First-principles data

We ran r2SCAN + T-matrix and Boltzmann transport on a Si substitutional on As (Si_As) in zinc-blende InAs in F-43m, no. 216 (1×10²⁰ cm⁻³ of defects in the -1 charge state, neglecting phonon-carrier scattering) (remark: this method missed its lab check on dopants that give free carriers; the defect's scattering is probably a little low; the host's gap nearly or wholly closes in this functional) and found that its lattice contribution to the thermal conductivity at 200 K is 32.2 W/m-K, its lattice contribution to the thermal conductivity at 400 K is 15.0 W/m-K and its lattice contribution to the thermal conductivity at 600 K is 9.24 W/m-K. When an isolated [100] nanowire with a diameter of 0.86 nm, made of NiSi2 in Fm-3m, no. 225 (wire stoichiometry Ni8Si16, 24 atoms in the 1D unit cell) is calculated with r2SCAN meta-GGA (remark: this method missed its lab check on elements' work functions; magnetic here, unlike the bulk, perhaps spuriously), the work function is 4.88 eV. When the C6H6 adsorbate layer on the Si termination of hexagonal MoSi2(10-11) (in-plane cell area 1.07 nm²) is calculated with rev-vdW-DF2 (remark: not checked against measurements; a wider cell binds a lone adsorbate more strongly), the average E_ads at 0.9 adsorbates/nm², negative for exothermic adsorption is -0.09 eV. We ran RPBE ΔSCF on r2SCAN+rVV10 geometries on a Br atom (in Br2Ge; bonded to Ge, and to 3 Cu of the surface; one of 2 alike) of reacted GeBr4 (split into Br2Ge (on Cu) and 2 × Br (on Cu)) on pristine Cu(111) (coverage = 1.14/nm2) (remark: its lab check passed, but had no case like this; other products may be lower) and found that its Fermi-referenced Br 3d5/2 XPS binding energy calibrated to a single measured peak is 68.99 eV. When the aqueous Ge(GeH3)(OH)2–H + F⁻ reaction (Ge–H scission, cluster model of germanium) (with 3 extra explicit water molecules and 1 M etchant, via an associative route) is calculated with ωB97M-V/C-PCM//B3LYP-D4 (remark: this method missed its lab check), the free energy of the pre-reaction complex with respect to the isolated reactants at 25 °C is 23.4 kJ/mol, the ΔG‡(TS1) vs. separated reactants (Ge–F formation, 25 °C) is 38.0 kJ/mol, the free energy of intermediate 1 (adduct) at 25 °C with respect to the separated reactants is 28.2 kJ/mol, the Gibbs free energy of TS2 (Ge–H bond cleavage) relative to the separated reactants at 25 °C is 126.0 kJ/mol, the Gibbs free energy change at 25 °C from the separated reactants to the second intermediate, with the bond broken and a new group bonded to the central atom is 126.8 kJ/mol and the ΔG(TS3, 2 H transfers) vs. separated reactants at 25 °C is 138.6 kJ/mol. When a surface N atom (bonded to 5 Ti, and to Hf of the adsorbate; 0.3 Å above the adsorbate-free surface's top heavy atom) beside intact adsorbed HfCp(NMe2)3 on clean TiN(100) (coverage = 0.86/nm2) is calculated with r2SCAN ΔSCF on r2SCAN+rVV10 geometries (remark: its lab check passed, but had no case like this), the Fermi-referenced N 1s XPS binding energy calibrated to a single measured peak is 397.34 eV, the ΔEB(N 1s) relative to the substrate line is 0.12 eV, the initial-state part of BE(N 1s) − BE(substrate N 1s) is 0.19 eV and the ΔBE_final(N 1s) vs. substrate peak is -0.07 eV. We ran HSE06 on r2SCAN geometries on slip by 1/2[1-10] on (111) in SiC in F-43m (in the shuffle set, under 2% tensile biaxial strain in the plane) (remark: not checked against measurements) and found that its unstable stacking fault energy γ_usf with relaxation only normal to the slip plane is 4293 mJ/m². When polar orthorhombic (Pca21) ZrO2 with Mg on 3.12% of the cation sites and Mo on 3.12% of the cation sites (stress-free, one quasi-random Zr30MgMoO64 cell, single domain, axis 1 the long one and 3 along the polarization as counted from fluorite) is calculated with DFT (PBEsol) (remark: not checked against measurements), the 33 component of the piezoelectric strain tensor d is -2.6 pm/V, the 31 component of the piezoelectric strain tensor d is -4.8 pm/V, the 32 component of the piezoelectric strain tensor d is -3.1 pm/V, the 15 component of the piezoelectric strain tensor d is -4.3 pm/V, the 24 component of the piezoelectric strain tensor d is 10.3 pm/V and the film piezoelectric modulus d33,f under substrate clamping, along c is -4.96 pm/V. When the reaction Ir(cyclo[C(CHCH3)CHCHCHCH])* → Ir* + cyclo[C(CHCH3)CHCHCHCH]* on Si-terminated IrSi(011) (axes b < a < c) is calculated with r2SCAN+rVV10//rev-vdW-DF2 (remark: the same calculation in rev-vdW-DF2 missed its lab check; the saddle is mainly another motion than the bond's breaking), the activation energy (Ea) relative to the adsorbed reactant state is 1.96 eV. When an ordered monolayer of the thiol C11H22S (R-SH → RS* + ½ H2, R = undec-10-enyl) on bare W(110) (3.54 molecules per nm², 1 per cell) is calculated with BEEF-vdW on rev-vdW-DF2 geometries (remark: this kind of calculation missed its lab check; such changes were mostly too negative), the ΔWF upon coating is -1.46 eV. We ran r2SCAN+rVV10 on tetragonal (P42/nmc) ZrO2 co-doped with 3.12 at.% Zn and 3.12 at.% W (cation basis) (0 GPa, Zr30ZnWO64 quasirandom supercell, single configuration) (remark: this method missed its lab check) and found that its direction-averaged clamped-strain static permittivity is 50.0, its lowest principal static dielectric constant at constant strain is 19.2, its intermediate principal static κ at fixed strain is 62.1 and its ε_max^S (static, largest principal value) is 68.6. When the O-H pair (O_i–H_i) in bixbyite In2O3 (energetically preferred configuration in each charge state) is calculated with HSE06 hybrid DFT (remark: not checked against measurements), the defect relaxation volume in charge state -1 at EF = E_VBM is 12.1 Å^3, the defect relaxation volume in charge state -1 at EF = E_CBM is 6.1 Å^3, the dE_f/dε_∥ ((001) biaxial strain, tension positive, charge state -1, EF = E_VBM) is -132 meV/%, the strain derivative of the defect formation energy for uniaxial stress along [110] (tensile strain positive), charge state -1, EF at the VBM, minimum over defect orientations is -77 meV/% and the strain coefficient of the formation energy (tension positive) for uniaxial loading along [110] with free lateral relaxation, most positive over orientations, charge -1, Fermi level at EV is -12 meV/%. We ran PBEsol ΔSCF on r2SCAN+rVV10 geometries on a C atom (in C2H5; bonded to 2 H and C, and to 2 Ru of the surface; one of 2 alike) of reacted GaEt3 (split into C2H5Ga (on Al and Ru) and 2 × C2H5 (on Ru)) on clean RuAl(110) (coverage = 1.00/nm2) (remark: its lab check passed, but had no case like this; other products may be lower) and found that its Fermi-referenced C 1s XPS binding energy calibrated to a single measured peak is 284.90 eV. We ran rev-vdW-DF2 on the step in which adsorbed CH2CC and adsorbed O react to give adsorbed CHCC and adsorbed OH on Mo(110) and found that its breaking C-H bond distance at the TS is 1.58 Å, its H···O distance in the TS geometry (bond making) is 1.18 Å, its abs(ν_imag) at the TS, rigid slab is 1306 1/cm, its net atomic Bader charges summed over the adsorbate in the transition state is -2.14 e and its ZPE difference between transition state and initial state is -0.12 eV. When the gas-phase dissociative ionization e⁻ + InF3(NCMe) → InF2(NCMe) + F⁺ + 2 e⁻ (NCMe: acetonitrile) is calculated with ωB97M-V//ωB97X-D3(BJ) (remark: not checked against measurements), the minimum energy thermochemically required for the reaction at 0 K is 22.21 eV. We ran HSE06 on r2SCAN geometries on an H atom (neighbours Zn at 1.69 Å (which has 4 O), Zn at 1.82 Å (3 O), In at 2.13 Å (4 O); nearest O at 2.53 and 2.58 Å) at interstitial H (charge -1; as H on metal; nearest metals Zn at 1.7 Å, Zn at 1.8 Å, In at 2.1 Å, Zn at 3.1 Å and Zn at 3.7 Å) in amorphous oxide of In and Zn in the atomic ratio 1:2 (remark: such values missed their lab check, which had only other elements; a learned potential made the glass; usually not the lowest form at this charge) and found that its ²H quadrupole coupling constant C_Q is 0.056 MHz and its electric field gradient asymmetry parameter is 0.61. We ran RPBE at r2SCAN's lattice on the vacancy-Si pair (V_In–Si_Ga) in ZnGaInO4 in P2/m, no. 10 (Ga and Zn ordered in rows, charge -2, C1 symmetry, local vibrational mode: the 3rd highest of 4) (remark: its lab check passed, but had no case like this) and found that its harmonic vibrational frequency is 817 1/cm. When a Zn atom (neighbours O at 1.91, 1.95, 1.97 and 2.07 Å; nearest metal Ga at 2.98 Å; 3.6 Å from the defect) at an O vacancy holding one H (charge 0; as H on metal; the missing O was bonded to 2 Ga and 1 Zn; nearest metals Zn at 1.6 Å, Ga at 1.9 Å, Ga at 2.2 Å, Zn at 3.3 Å and Zn at 3.6 Å) in amorphous oxide of Ga and Zn in the atomic ratio 2:1 is calculated with LAK on r2SCAN geometries (remark: not checked against measurements; a learned potential made the glass; the isotropic part lacks core polarization; this form is never the stable one in HSE06), the ⁶⁷Zn isotropic hyperfine parameter A_iso is -10.6 MHz, the principal ⁶⁷Zn hyperfine coupling constant of smallest magnitude is -9.9 MHz, the ⁶⁷Zn hyperfine tensor eigenvalue of second-largest magnitude is -10.7 MHz and the largest-magnitude principal component of the zinc-67 hyperfine interaction is -11.1 MHz. When Ru(0001) with adsorbed CF4 is calculated with RPBE//rev-vdW-DF2 (remark: the same calculation in rev-vdW-DF2 missed its lab check), the E_ads (negative if bound) is 0.08 eV and the E_form (ref. HF(g), CH4(g), H2(g)) is 3.05 eV. When the gas-phase dissociation IrO2Cl⁻ → IrOCl⁻ + O is calculated with ωB97M-V//ωB97X-D3(BJ) (remark: not checked against measurements; unsure, as CCSD(T) disagrees; a ground state's spin is unsure), the dissociation energy (T = 0 K) is 4.64 eV. We ran DD-r2SCAN on Ir on Si's site in alpha-quartz SiO2 in P3221 (net spin 0 μB at charge +1 and 1 μB at charge 0, in a metastable form at charge 0) (remark: a lower electronic state was found; such values missed their lab check) and found that its reorganization energy in charge state +1, from the optimized geometry of charge state 0 is 1.40 eV, its Huang–Rhys factor S for relaxation in charge state +1 from the geometry of charge state 0 is 52, its effective mode energy in charge state +1, one-dimensional +1/0 configuration coordinate is 22 meV, its reorganization energy in charge state 0, from the optimized geometry of charge state +1 is 1.67 eV, its Huang–Rhys factor S for relaxation in charge state 0 from the geometry of charge state +1 is 51 and its effective mode energy in charge state 0, one-dimensional +1/0 configuration coordinate is 28 meV. We ran HISS on a Si vacancy near the interface of SiO2 on 4H-SiC(11-20) (in 4H-SiC, 6.8 Å from interface 2, site coordinated by 4 C) (remark: one site in one model; the defect moves or rebonds away from this site; the same calculation in HSE06 missed its lab check) and found that its +2/+1 trap level above the valence band edge of 4H-SiC is 1.49 eV, its +1/0 trap level above the valence band edge of 4H-SiC is 2.34 eV and its 0/-1 trap level above the valence band edge of 4H-SiC is 2.02 eV. When SnIrLu in P-62m, no. 189 (cell and coordinates from the r²SCAN meta-GGA) is calculated with r2SCAN meta-GGA, the ballistic conductance per unit area across the (0001) plane is 0.598 ×10¹⁵ S/m², the ballistic conductance per unit area across the (10-10) plane is 0.315 ×10¹⁵ S/m², the ballistic conductance per unit area across the (11-20) plane is 0.315 ×10¹⁵ S/m² and the ballistic conductance per unit area across the (10-11) plane is 0.546 ×10¹⁵ S/m². When a neutral Pd atom interacting with a neutral I atom in vacuum (lowest state found, referenced to the free atoms) is calculated with scalar-relativistic ωB97M-V (remark: not checked against measurements), the pair potential V(r) at r = 0.35 Å is 9094.6 eV, the pair potential V(r) at r = 0.4 Å is 6301.8 eV, the pair potential V(r) at r = 0.45 Å is 4568.3 eV, the pair potential V(r) at r = 0.5 Å is 3398.5 eV, the pair potential V(r) at r = 0.6 Å is 1932.5 eV and the pair potential V(r) at r = 0.7 Å is 1117.8 eV.